{"compound": "monoclinic Ag2HgGeSe2S2", "space_group": "C2, #5", "method": "r2SCAN+rVV10", "electric field gradient Vzz at Ag [×10²¹ V/m²]": -8.23, "electric field gradient asymmetry η at the silver nucleus": 0.83, "electric field gradient Vzz at Ge [×10²¹ V/m²]": -2.19, "electric field gradient asymmetry η at the germanium nucleus": 0.53, "abs(CQ) for Ge [MHz]": 10.4, "highest nuclear quadrupole resonance frequency of germanium [MHz]": 1.69}
{"compound": "Ag3In(PO4)2", "space_group": "C2/m", "method": "r2SCAN", "electric field gradient Vzz at In [×10²¹ V/m²]": 3.82, "electric field gradient asymmetry η at the indium nucleus": 0.16, "abs(CQ) for In [MHz]": 71.3, "highest nuclear quadrupole resonance frequency of indium [MHz]": 11.9, "electric field gradient Vzz at P [×10²¹ V/m²]": -0.82, "electric field gradient asymmetry η at the phosphorus nucleus": 0.96}
{"compound": "VAu5", "space_group": "Cmmm", "method": "r2SCAN", "electric field gradient Vzz at V [×10²¹ V/m²]": 0.64, "electric field gradient asymmetry η at the vanadium nucleus": 0.24, "abs(CQ) for V [MHz]": 0.806, "highest nuclear quadrupole resonance frequency of vanadium [MHz]": 0.172}
{"compound": "orthorhombic GaSbO3", "space_group": "Pcca, #54", "method": "r2SCAN", "electric field gradient Vzz at Ga [×10²¹ V/m²]": -3.60, "electric field gradient asymmetry η at the gallium nucleus": 0.46, "abs(CQ) for Ga [MHz]": 14.9, "highest nuclear quadrupole resonance frequency of gallium [MHz]": 7.71, "electric field gradient Vzz at Sb [×10²¹ V/m²]": -34.9, "electric field gradient asymmetry η at the antimony nucleus": 0.31}
{"compound": "monoclinic Tl3Ca2PaSe6", "space_group": "C2/m, #12", "method": "r2SCAN+rVV10", "electric field gradient Vzz at Ca [×10²¹ V/m²]": 0.58, "electric field gradient asymmetry η at the calcium nucleus": 0.54, "abs(CQ) for Ca [MHz]": 0.572, "highest nuclear quadrupole resonance frequency of calcium [MHz]": 0.119, "electric field gradient Vzz at Pa [×10²¹ V/m²]": 2.94, "electric field gradient asymmetry η at the protactinium nucleus": 0.55}
{"compound": "monoclinic Ag2Mg(SeO3)2", "space_group": "C2/m, #12", "method": "r2SCAN", "electric field gradient Vzz at Ag [×10²¹ V/m²]": -5.80, "electric field gradient asymmetry η at the silver nucleus": 0.19, "electric field gradient Vzz at Mg [×10²¹ V/m²]": -0.83, "electric field gradient asymmetry η at the magnesium nucleus": 0.86, "abs(CQ) for Mg [MHz]": 4.00, "highest nuclear quadrupole resonance frequency of magnesium [MHz]": 1.08}
{"compound": "orthorhombic Pd3In2P", "space_group": "Cmcm, #63", "method": "r2SCAN", "electric field gradient Vzz at In [×10²¹ V/m²]": -11.0, "electric field gradient asymmetry η at the indium nucleus": 0.83, "abs(CQ) for In [MHz]": 206, "highest nuclear quadrupole resonance frequency of indium [MHz]": 32.3, "electric field gradient Vzz at P [×10²¹ V/m²]": 4.88, "electric field gradient asymmetry η at the phosphorus nucleus": 0.33}
{"compound": "tetragonal Ba2Ga4AlGe3", "space_group": "P-4m2, #115", "method": "r2SCAN", "electric field gradient Vzz at Ba [×10²¹ V/m²]": 1.66, "electric field gradient asymmetry η at the barium nucleus": 0.02, "abs(CQ) for Ba [MHz]": 9.45, "highest nuclear quadrupole resonance frequency of barium [MHz]": 4.72, "electric field gradient Vzz at Al [×10²¹ V/m²]": -1.62, "electric field gradient asymmetry η at the aluminum nucleus": 0.00}
{"compound": "tetragonal Zr2Pd2Sn", "space_group": "P4/mbm, #127", "method": "r2SCAN", "electric field gradient Vzz at Zr [×10²¹ V/m²]": 7.20, "electric field gradient asymmetry η at the zirconium nucleus": 0.78, "abs(CQ) for Zr [MHz]": 30.6, "highest nuclear quadrupole resonance frequency of zirconium [MHz]": 8.39, "electric field gradient Vzz at Pd [×10²¹ V/m²]": -5.78, "electric field gradient asymmetry η at the palladium nucleus": 0.95}
{"compound": "tetragonal SrAg2SnGe", "space_group": "I4mm, #107", "method": "r2SCAN", "electric field gradient Vzz at Sr [×10²¹ V/m²]": 1.46, "electric field gradient asymmetry η at the strontium nucleus": 0.00, "abs(CQ) for Sr [MHz]": 10.8, "highest nuclear quadrupole resonance frequency of strontium [MHz]": 1.79, "electric field gradient Vzz at Ag [×10²¹ V/m²]": 2.26, "electric field gradient asymmetry η at the silver nucleus": 0.29}
{"compound": "rhombohedral Ba3YInS6", "space_group": "R-3c, #167", "method": "r2SCAN+rVV10", "electric field gradient Vzz at Ba [×10²¹ V/m²]": 4.62, "electric field gradient asymmetry η at the barium nucleus": 0.04, "abs(CQ) for Ba [MHz]": 26.3, "highest nuclear quadrupole resonance frequency of barium [MHz]": 13.2, "electric field gradient Vzz at Y [×10²¹ V/m²]": -6.41, "electric field gradient asymmetry η at the yttrium nucleus": 0.00}
{"compound": "orthorhombic PdCu2Au", "space_group": "Pmmn, #59", "method": "r2SCAN", "electric field gradient Vzz at Pd [×10²¹ V/m²]": -1.26, "electric field gradient asymmetry η at the palladium nucleus": 0.34, "abs(CQ) for Pd [MHz]": 20.1, "highest nuclear quadrupole resonance frequency of palladium [MHz]": 5.89}
{"compound": "SrYAgCl6", "space_group": "P-31c", "method": "r2SCAN+rVV10", "electric field gradient Vzz at Ag [×10²¹ V/m²]": 0.32, "electric field gradient asymmetry η at the silver nucleus": 0.00, "electric field gradient Vzz at Sr [×10²¹ V/m²]": 0.166, "electric field gradient asymmetry η at the strontium nucleus": 0.00, "abs(CQ) for Sr [MHz]": 1.22, "highest nuclear quadrupole resonance frequency of strontium [MHz]": 0.204}
{"compound": "orthorhombic Hg2GeSe", "space_group": "Pmn21, #31", "method": "r2SCAN+rVV10", "electric field gradient Vzz at Ge [×10²¹ V/m²]": -5.28, "electric field gradient asymmetry η at the germanium nucleus": 0.11, "abs(CQ) for Ge [MHz]": 25.0, "highest nuclear quadrupole resonance frequency of germanium [MHz]": 4.16, "electric field gradient Vzz at Se [×10²¹ V/m²]": -7.55, "electric field gradient asymmetry η at the selenium nucleus": 0.23}
{"compound": "LaRhGa", "space_group": "P4/nmm", "method": "r2SCAN", "electric field gradient Vzz at La [×10²¹ V/m²]": -5.31, "electric field gradient asymmetry η at the lanthanum nucleus": 0.00, "abs(CQ) for La [MHz]": 26.4, "highest nuclear quadrupole resonance frequency of lanthanum [MHz]": 5.66, "electric field gradient Vzz at Rh [×10²¹ V/m²]": 1.78, "electric field gradient asymmetry η at the rhodium nucleus": 0.00}
{"compound": "triclinic KHg2InBr8", "space_group": "P-1, #2", "method": "r2SCAN+rVV10", "electric field gradient Vzz at K [×10²¹ V/m²]": -1.41, "electric field gradient asymmetry η at the potassium nucleus": 0.54, "abs(CQ) for K [MHz]": 2.05, "highest nuclear quadrupole resonance frequency of potassium [MHz]": 1.08, "electric field gradient Vzz at In [×10²¹ V/m²]": -10.9, "electric field gradient asymmetry η at the indium nucleus": 0.06}